DFT results

MnIn2GeO6 (space group R3) / HSE (remark: doubtful) / calculated widest gap near the Fermi level: 1.802 eV
Pd4Si, (101)-oriented film, ~9 Å thick, outermost Pd replaced by Pt / vdW-DF2 / work function: 5.49 eV
InBP2 (space group P3m1), (11-20) surface, 3.6 Å film / PET-OMat-S (machine-learned potential) / surface energy: 0.04 J/m2
Ca4Zn3Sn (space group R-3m) / r²SCAN / formation energy: -0.37 eV/atom
CaMgPd, (100)-oriented film, ~14 Å thick, outermost Mg replaced by In / r²SCAN (remark: doubtful) / density of states within about 0.2 eV of the Fermi level: 0.401 states/eV per atom
β-Ga2Se3 (space group Cc), point defect Cd_Ga (site 2 of 2), 1 out of 20 / HSE / calculated widest gap near the Fermi level: 1.579 eV / net spin moment of the cell: 1 μB / largest spin moment on one atom: 0.324 μB; vs measured: undoped Ga2Se3 (β, Cc): band gap = 1.96 eV (300 K, indirect, electroabsorption)
MnCu2Ga (space group Fm-3m), point defect Cr_Mn, 1 out of 8 / PBEsol+DMFT / largest lasting moment of a d shell in the paramagnet: 3.696 μB / largest instantaneous moment of a d shell: 3.890 μB
CaPb2Te3(11-20) surface (space group P-3m1), t_film = 11.3 Å / r2SCAN+SOC (remark: doubtful: it includes the strain energy of another functional's geometry) / surface energy: 0.45 J/m2